{"compound": "RbNaMnI4", "space_group": "P21/m", "method": "r²SCAN+U+rVV10", "quadrupole coupling size (Na) [MHz]": 1.37, "highest NQR line (Na) [MHz]": 0.689, "field gradient Vzz (Mn) [×10²¹ V/m²]": 1.16, "field gradient's asymmetry (Mn)": 0.71, "quadrupole coupling size (Mn) [MHz]": 9.29, "highest NQR line (Mn) [MHz]": 2.58}
{"compound": "RaSbO2Cl", "space_group": "Cmcm", "method": "r2SCAN", "quadrupole coupling size (Cl) [MHz]": 1.25, "highest NQR line (Cl) [MHz]": 0.639}
{"compound": "La10Ga3Bi3", "space_group": "P-62m", "method": "r2SCAN", "quadrupole coupling size (Bi) [MHz]": 232, "highest NQR line (Bi) [MHz]": 38.0}
{"compound": "Rb2LiNp2S6", "space_group": "C2/m", "method": "r²SCAN+rVV10", "quadrupole coupling size (Li) [MHz]": 0.032, "highest NQR line (Li) [MHz]": 0.016}
{"compound": "BaMgPtAg", "space_group": "R3m", "method": "r2SCAN", "quadrupole coupling size (Mg) [MHz]": 13.3, "highest NQR line (Mg) [MHz]": 3.99, "field gradient Vzz (Ag) [×10²¹ V/m²]": 9.05, "field gradient's asymmetry (Ag)": 0.00}
{"compound": "RbCuScSe3", "space_group": "Cmcm", "method": "r²SCAN+rVV10", "quadrupole coupling size (Cu) [MHz]": 15.9, "highest NQR line (Cu) [MHz]": 8.35, "field gradient Vzz (Sc) [×10²¹ V/m²]": 1.54, "field gradient's asymmetry (Sc)": 0.66, "quadrupole coupling size (Sc) [MHz]": 8.21, "highest NQR line (Sc) [MHz]": 1.68}
{"compound": "Mg3TiIr2", "space_group": "Fd-3m", "method": "r2SCAN", "quadrupole coupling size (Ti) [MHz]": 19.7, "highest NQR line (Ti) [MHz]": 4.22}
{"compound": "Sc3Rh2PdGa3", "space_group": "P-62m", "method": "r2SCAN", "quadrupole coupling size (Ga) [MHz]": 16.7, "highest NQR line (Ga) [MHz]": 8.51}
{"compound": "Mg2Ir5B2P", "space_group": "P4/mbm", "method": "r2SCAN", "quadrupole coupling size (B) [MHz]": 0.317, "highest NQR line (B) [MHz]": 0.177, "field gradient Vzz (P) [×10²¹ V/m²]": 1.91, "field gradient's asymmetry (P)": 0.00}
{"compound": "Mg3RuPd2Ga3", "space_group": "P-62m", "method": "r2SCAN", "quadrupole coupling size (Ru) [MHz]": 5.62, "highest NQR line (Ru) [MHz]": 1.69, "field gradient Vzz (Pd) [×10²¹ V/m²]": 0.32, "field gradient's asymmetry (Pd)": 0.00, "quadrupole coupling size (Pd) [MHz]": 5.04, "highest NQR line (Pd) [MHz]": 1.51}
{"compound": "BaMnZnP", "space_group": "P4/nmm", "method": "r²SCAN+rVV10", "quadrupole coupling size (Mn) [MHz]": 12.6, "highest NQR line (Mn) [MHz]": 3.77, "field gradient Vzz (Zn) [×10²¹ V/m²]": 1.48, "field gradient's asymmetry (Zn)": 0.00, "quadrupole coupling size (Zn) [MHz]": 4.35, "highest NQR line (Zn) [MHz]": 1.31}
{"compound": "SrBi", "space_group": "P63/mmc", "method": "r²SCAN+rVV10", "quadrupole coupling size (Bi) [MHz]": 1096, "highest NQR line (Bi) [MHz]": 183}
{"compound": "Zr6As2N", "space_group": "C2/m", "method": "r2SCAN", "quadrupole coupling size (N) [MHz]": 0.610, "highest NQR line (N) [MHz]": 0.563}
{"compound": "Pb4O2SCl2", "space_group": "C2/m", "method": "r²SCAN+rVV10", "quadrupole coupling size (S) [MHz]": 10.1, "highest NQR line (S) [MHz]": 5.07, "field gradient Vzz (Cl) [×10²¹ V/m²]": -1.65, "field gradient's asymmetry (Cl)": 0.53, "quadrupole coupling size (Cl) [MHz]": 3.25, "highest NQR line (Cl) [MHz]": 1.70}
{"compound": "SrZnGa3", "space_group": "I-4m2", "method": "r2SCAN", "quadrupole coupling size (Zn) [MHz]": 12.7, "highest NQR line (Zn) [MHz]": 3.80}
{"compound": "BaEuMgTe3", "space_group": "Cmcm", "method": "r²SCAN+rVV10", "quadrupole coupling size (Eu) [MHz]": 31.5, "highest NQR line (Eu) [MHz]": 9.24, "field gradient Vzz (Mg) [×10²¹ V/m²]": -0.73, "field gradient's asymmetry (Mg)": 0.68, "quadrupole coupling size (Mg) [MHz]": 3.51, "highest NQR line (Mg) [MHz]": 0.980}
{"compound": "C6H13Cl2NO", "space_group": "P-1", "method": "r²SCAN+rVV10", "quadrupole coupling size (N) [MHz]": 1.46, "highest NQR line (N) [MHz]": 1.17}
{"compound": "BaPaNbO6", "space_group": "P-31c", "method": "r2SCAN", "quadrupole coupling size (O) [MHz]": 0.631, "highest NQR line (O) [MHz]": 0.172}
{"compound": "Ti3ZnIn", "space_group": "C2/m", "method": "r2SCAN", "quadrupole coupling size (In) [MHz]": 142, "highest NQR line (In) [MHz]": 23.6}
{"compound": "SrPd2GaAl", "space_group": "P4/nmm", "method": "r2SCAN", "quadrupole coupling size (Ga) [MHz]": 3.41, "highest NQR line (Ga) [MHz]": 1.70, "field gradient Vzz (Al) [×10²¹ V/m²]": -0.77, "field gradient's asymmetry (Al)": 0.00, "quadrupole coupling size (Al) [MHz]": 2.71, "highest NQR line (Al) [MHz]": 0.814}
{"compound": "ScGaSn", "space_group": "Cmcm", "method": "r2SCAN", "quadrupole coupling size (Ga) [MHz]": 2.07, "highest NQR line (Ga) [MHz]": 1.04, "field gradient Vzz (Sn) [×10²¹ V/m²]": 20.0, "field gradient's asymmetry (Sn)": 0.59}
{"compound": "Zr2TiAgO", "space_group": "P4/mmm", "method": "r2SCAN", "quadrupole coupling size (O) [MHz]": 1.11, "highest NQR line (O) [MHz]": 0.334}
{"compound": "V2Rh9Zn", "space_group": "P4/mmm", "method": "r2SCAN", "quadrupole coupling size (Zn) [MHz]": 4.15, "highest NQR line (Zn) [MHz]": 1.24}
{"compound": "CaMg8Cu4", "space_group": "I4/mmm", "method": "r2SCAN", "quadrupole coupling size (Cu) [MHz]": 11.0, "highest NQR line (Cu) [MHz]": 5.74}